Compound & Space group & System & Functional & Remark & Formation energy from the elements [eV atom⁻¹] \\
\hline
HfZr3Mo2Ge4 & Amm2, no. 38 & - & PET-OMat-S (machine-learned potential) & - & -0.65 \\
Ba2GeAs2 & P21/c, no. 14 & - & mBEEF & doubtful: it includes the strain energy of another functional's geometry & -1.04 \\
KAg3ZrSeS3 & R3m, no. 160 & - & LAK & - & -0.99 \\
Li2PdBr6 & P-31m & sheet, 1 layer & rVV10 & - & -1.05 \\
Ti2WRh & P4/mmm, no. 123 & - & DFT (PBEsol) & - & -0.47 \\
Ta4AlB10 & P6/mmm, no. 191 & - & PET-MAD-S 1.6 (machine-learned potential) & - & -0.56 \\
Nb4Ru8LiIn3 & Pm-3m, no. 221 & - & DFT (r2SCAN) & - & -0.29 \\
ScInGaAlAs4 & Pm, no. 6 & - & LAK & doubtful: it includes the strain energy of another functional's geometry & -0.57 \\